| Compound | Symmetry | Method | Result |
|---|---|---|---|
| Bi₄Co₃MnO₁₂ | P1, No. 1 | DFT-r2SCAN | mass per unit volume 8.92 g/cm^3; decomposition energy ΔE_d (compound minus competing phases) 77 meV atom⁻¹; atomization energy per atom 4.38 eV/atom; D(E_F) 0.26 per eV per atom |
| NaTlSn₂ | P4/mmm, No. 123 | DFT-r2SCAN | V/N 26.9 A^3/atom |